Simulation summary

[hybrid DFT (HSE06)] scheelite-type europium(II) molybdate (remark: the magnetic order is undecided): net magnetic moment μ = 1.17 Bohr magnetons per atom
[DFT (r2SCAN)] SrBiFeTiO6 in R3: net magnetic moment μ = 0.00 Bohr magnetons per atom
[DFT (r2SCAN)] ErOF in R-3m (remark: 4f moments left out): net magnetic moment μ = 0.00 Bohr magnetons per atom
[r²SCAN+rVV10] Ba3SbI3 in I4132: net magnetic moment μ = 0.00 Bohr magnetons per atom
[DFT (r2SCAN)] Sc3Se2S2 in Cmmm: net magnetic moment μ = 0.00 Bohr magnetons per atom
[DFT (r2SCAN)] Mg3Pd20P6 in Fm-3m: net magnetic moment μ = 0.00 Bohr magnetons per atom
[hybrid DFT (HSE06)] monoclinic hafnium oxide: net magnetic moment μ = 0.00 Bohr magnetons per atom
[DFT (r2SCAN)] Tc3Co in P63/mmc (remark: the magnetic order is undecided): net magnetic moment μ = 0.15 Bohr magnetons per atom
[HSE06+D3] HgAu2GeSe3S in Cm: net magnetic moment μ = 0.00 Bohr magnetons per atom
[DFT (r2SCAN)] Ti4SnN2 in Cmcm: net magnetic moment μ = 0.00 Bohr magnetons per atom
[r²SCAN+rVV10] wurtz-stannite Li2CdGeO4: net magnetic moment μ = 0.00 Bohr magnetons per atom
[r²SCAN+U+rVV10] MgFe2O4 in Imma: net magnetic moment μ = 0.00 Bohr magnetons per atom [experiment: MgFe2O4 (spinel, Fd-3m): saturation moment per atom 0.157 μB (extrapolated to 0 K)]
[r²SCAN+rVV10] Nb5Al3 in I4/mcm: net magnetic moment μ = 0.00 Bohr magnetons per atom
[HSE06+D3] ZnAl2Te4 in I-4: net magnetic moment μ = 0.00 Bohr magnetons per atom
[hybrid DFT (HSE06)] perovskite CaZrS3 in Pnma: net magnetic moment μ = 0.00 Bohr magnetons per atom
[r²SCAN+rVV10] Ag8Cd4CoSn3Se12S4 in Cm: net magnetic moment μ = 0.10 Bohr magnetons per atom
[DFT (r2SCAN)] V4W3Al in Im-3m: net magnetic moment μ = 0.00 Bohr magnetons per atom
[r²SCAN+rVV10] CaIr2P2 in P3221: net magnetic moment μ = 0.00 Bohr magnetons per atom
[r²SCAN+D4] pyrophyllite dehydroxylate (Al2Si4O11): net magnetic moment μ = 0.00 Bohr magnetons per atom
[r²SCAN+U] Bi3V16O32 in P1 (remark: the magnetic order is undecided): net magnetic moment μ = 0.45 Bohr magnetons per atom
[DFT (r2SCAN)] OsZn8Ge7As12P4 in P1: net magnetic moment μ = 0.00 Bohr magnetons per atom
[r²SCAN+rVV10] Tb5HgSe4 in I4/m (remark: 4f moments left out): net magnetic moment μ = 0.00 Bohr magnetons per atom
[DFT (r2SCAN)] MnRh4Ge2 in R-3m: net magnetic moment μ = 0.00 Bohr magnetons per atom
[r²SCANh] Mg15HgTa8N24 in P1: net magnetic moment μ = 0.00 Bohr magnetons per atom
[DFT (r2SCAN)] lithium tantalate in Pnma: net magnetic moment μ = 0.00 Bohr magnetons per atom
[DFT (PBEsol)] In3Te2Se2 in R-3m: net magnetic moment μ = 0.00 Bohr magnetons per atom
[DFT (r2SCAN)] KMg2Cd2As3 in R-3m: net magnetic moment μ = 0.00 Bohr magnetons per atom
[HSEsol] Zn8Ge8Sb15O in C2: net magnetic moment μ = 0.00 Bohr magnetons per atom
[DFT (r2SCAN)] ThSn2 in Cmcm: net magnetic moment μ = 0.00 Bohr magnetons per atom
[DFT (r2SCAN)] ZrNi4Pd in F-43m: net magnetic moment μ = 0.21 Bohr magnetons per atom
[DFT (r2SCAN)] Fe4Rh3 in R-3m: net magnetic moment μ = 2.18 Bohr magnetons per atom
[DFT (PBEsol)] MnIn17Al18P36 in Pm (remark: the magnetic order is undecided): net magnetic moment μ = 0.06 Bohr magnetons per atom